1. TiZr2SnS8 (C2/m): optB86b-vdW E_mix (ref. TiSn3S8 and TiZr3S8, both R-3m) 32.66 meV per atom
2. tetragonal silver indium gallium telluride (Ag2InGaTe4) (No. 82): r²SCAN K0 44 GPa
3. Ag2LiCl2Br (P3m1), (11-20) surface, 7.7 Å film: PBE (remark: doubtful: it includes the strain energy of another functional's geometry) specific surface energy 0.13 J m-2
4. PtS2Se2Zr, chlorine atom occupying a selenium lattice site (next to 1 Pt and 2 Zr) in a sheet, 8.33% Cl doping: r²SCAN (remark: doubtful) E_vac − EF 6.11 eV
5. monoclinic yttrium scandium gallium nitride (YScGa4N6) (No. 8): PBE G_VRH 63.09 GPa, modulus of elasticity (Hill average) 166.1 GPa
6. ordered Al0.75Ga0.25Te, atomically thin sheet: PBEsol ionization potential (IP) 4.89 eV
7. monoclinic strontium copper cobalt nitride (Sr4CuCoN4) (No. 12), (100)-oriented surface, 12.4 Å slab: PBEsol CBM depth below vacuum 1.92 eV
8. B2 MnZn, neutral zinc monovacancy, supercell size: 32 atoms: PBE density of states within about 0.4 eV of the Fermi energy 0.601 states/eV per atom, total magnetization of the cell 0.000 Bohr magnetons, maximum atom-resolved spin moment 3.485 Bohr magnetons
9. magnesium titanate, neutral oxygen monovacancy in a sheet, supercell size: 30 atoms: PBEsol (remark: doubtful) CBM depth below vacuum 3.10 eV
10. orthorhombic nickel indium antimonide (Ni2InSb) (No. 31): RPBE V/N 17.6 Å³ per atom
11. MnAsPO6 (P312): LDA+U (remark: doubtful: it includes the strain energy of another functional's geometry) E_mix (ref. MnP2O6 and MnAs2O6, both P-31m) 13.47 meV per atom
12. tetragonal GeMg8Si2Sn (No. 139): PBE frequency of the highest optical mode at Γ in the computed cell 314.6 cm-1, E_mix (ref. Mg4SiGe and Mg4SnSi, both P4/mmm) 2.254 meV per atom
13. B33 NiZr (No. 63), (001)-oriented surface, 6.1 Å slab: MACE-MPA-0 (machine-learned potential) specific surface energy 1.75 J m-2
14. rhombohedral yttrium scandium indium nitride (Y2Sc2InN5) (No. 160), neutral scandium monovacancy (site 1 of 2), supercell size: 30 atoms: r²SCAN (remark: doubtful: the moment doesn't fit the electron count, so bands are partly filled on this k-mesh) total magnetization of the cell 2.723 Bohr magnetons, maximum atom-resolved spin moment 0.285 Bohr magnetons
15. scandium iron chloride (ScFeCl6), atomically thin sheet: PBE+U net magnetic moment μ 0.62 μB per atom
16. rhombohedral yttrium bismuth telluride (YBiTe3) (No. 160), atomically thin sheet, layer number N = 1: PBE (remark: doubtful: it includes the strain energy of another functional's geometry) formation enthalpy -0.79 eV per atom